tetragonal Sr2ZnF6 [I4/mmm] | sX-LDA | calculated minimum direct band gap: 8.180 eV
tetragonal Sr4ZnCdSi4O2S12 [P-4], +2% strain applied along the [100] axis | DFT (r2SCAN) | calculated minimum direct band gap: 3.791 eV
monoclinic CH7P7O4 [Pc], at a pressure of 4.5 GPa | HSE06+D3(BJ) | calculated minimum direct band gap: 1.954 eV
MgHgZnS3 [Imm2] | GLLB-SC | calculated minimum direct band gap: 2.478 eV